| compound | case | theory | remark | result |
|---|---|---|---|---|
| Im-3m tantalum(110)/P6<sub>3</sub>mc beryllium oxide (11-20) Schottky contact | - | r²SCAN+rVV10 with HSE06 band edges | this method failed a lab check: a barrier's change between two metals on one substrate | electron barrier 4.53 eV; hole barrier 5.06 eV |
| CuZn(110) on C(110) (diamond structure) | - | r²SCAN+rVV10 with HSE06 band edges | - | electron barrier 4.04 eV |
| Al impurity on a mixed (Ge,Si) site at the interface between CoSi<sub>2</sub>(001) and Si<sub>0.5</sub>Ge<sub>0.5</sub>(001) | areal density 1.62 × 10¹⁴ cm⁻² | r2SCAN | an idealized interface; this method failed its lab check | electron barrier 0.53 eV; hole barrier 0.07 eV |
| zirconium monosilicide/beryllium telluride (110) stack | - | r²SCAN with HSE06 band edges | this method failed a lab check: a barrier's change between two contacts on one III–V crystal; this method failed a lab check: a barrier's change between two nitrides or other such compounds on Si or Ge | electron barrier 1.29 eV; hole barrier 1.12 eV |
| titanium dioxide (101) (anatase structure)/Pt<sub>3</sub>Sn(111) interface | - | r²SCAN+rVV10 with HSE06 band edges | - | electron barrier 0.43 eV |
| Pm-3m HoTl(110) on I-4 ZnAl2Se4(100) | - | r²SCAN+rVV10 with HSE06 band edges | this method failed a lab check: a barrier's change between two metals on one substrate; 4f levels left out | electron barrier 1.21 eV; hole barrier 2.02 eV |
| Cr<sub>3</sub>Ga/zinc telluride (001) stack | - | r²SCAN with HSE06 band edges | this method failed its lab check | electron barrier 1.28 eV; hole barrier 0.68 eV |
| cobalt disilicide/silicon(001) stack, with Ag segregation | - | r²SCAN with HSE06 band edges | this method failed its lab check | electron barrier 0.48 eV; hole barrier 0.64 eV |
| ScCu<sub>2</sub>Ga/indium phosphide (001) stack | - | r²SCAN with HSE06 band edges | this method failed its lab check | electron barrier 0.08 eV; hole barrier 1.26 eV |
| Pm-3m Ti3AlC(100) on P-42m AgIn5Se8(001) | - | r²SCAN+rVV10 with HSE06 band edges | this method failed a lab check: a barrier's change between two metals on one substrate | electron barrier 0.57 eV; hole barrier 0.62 eV |
| P6<sub>3</sub>/mmc ruthenium(10-11)/P2/c yttrium tantalate (001) Schottky contact | - | r²SCAN+rVV10 with HSE06 band edges | this method failed a lab check: a barrier's change between two metals on one substrate | electron barrier 1.76 eV; hole barrier 3.87 eV |
| chromium(100)/h-BN monolayer junction | - | r²SCAN+rVV10 with HSE06 band edges | - | electron barrier 2.014 eV; hole barrier 3.607 eV |
| lanthanum oxyorthosilicate (100) (X1 oxyorthosilicate structure)/indium(101) interface | - | r²SCAN+rVV10 with HSE06 band edges | - | electron barrier 2.27 eV |
| zinc aluminate (001) (spinel structure)/cadmium(0001) interface | - | r²SCAN+rVV10 with HSE06 band edges | - | electron barrier 2.34 eV |
| palladium/CdZnTe<sub>2</sub>(110) stack | - | r²SCAN with HSE06 band edges | this method failed a lab check: a barrier's change between two contacts on one III–V crystal; this method failed a lab check: a barrier's change between two nitrides or other such compounds on Si or Ge | electron barrier 0.69 eV; hole barrier 0.78 eV |
| AuZn/Ga<sub>2</sub>AsP(110) stack | - | r²SCAN with HSE06 band edges | this method failed its lab check | electron barrier 1.27 eV; hole barrier 0.54 eV |
| Fm-3m hafnium nitride (100)/P6<sub>3</sub>mc aluminum nitride (10-10) Schottky contact | - | r²SCAN+rVV10 with HSE06 band edges | this method failed a lab check: a barrier's change between two metals on one substrate | electron barrier 2.28 eV; hole barrier 3.36 eV |
| yttrium orthovanadate (100) (zircon structure)/molybdenum(110) interface | - | r²SCAN+rVV10 with HSE06 band edges | - | electron barrier 0.35 eV |
| P6/mmm scandium diboride (10-11)/P6<sub>3</sub>/mmc Zr<sub>2</sub>N<sub>2</sub>S(0001) Schottky contact | - | r²SCAN+rVV10 with HSE06 band edges | this method failed a lab check: a barrier's change between two metals on one substrate | electron barrier -0.07 eV; hole barrier 1.50 eV |
| scandium(0001)/α-In<sub>2</sub>Se<sub>3</sub> monolayer (octahedral indium down) junction | - | r²SCAN+rVV10 with HSE06 band edges | the sheet didn't stay whole; this method failed a lab check: a barrier's change between two contacts, against spectra | electron barrier -0.008 eV; hole barrier 1.546 eV |
| Pnma titanium monoboride (210)/P6<sub>3</sub>mc cadmium selenide (10-10) Schottky contact | - | r²SCAN+rVV10 with HSE06 band edges | this method failed a lab check: a barrier's change between two metals on one substrate | electron barrier -0.38 eV; hole barrier 1.84 eV |
| Ibam Ti6Ge5(010) on Pnma GdGaO3(100) | - | r²SCAN+rVV10 with HSE06 band edges | this method failed a lab check: a barrier's change between two metals on one substrate; 4f levels left out | electron barrier 1.78 eV; hole barrier 4.04 eV |
| Pm-3m NiAl(110) on I-42d MgGeAs2(110) | - | r²SCAN+rVV10 with HSE06 band edges | this method failed a lab check: a barrier's change between two metals on one substrate | electron barrier 0.58 eV; hole barrier 0.93 eV |
| P6/mmm tantalum diboride (10-11)/F-43m boron nitride (110) Schottky contact | - | r²SCAN+rVV10 with HSE06 band edges | this method failed a lab check: a barrier's change between two metals on one substrate | electron barrier 3.08 eV; hole barrier 2.72 eV |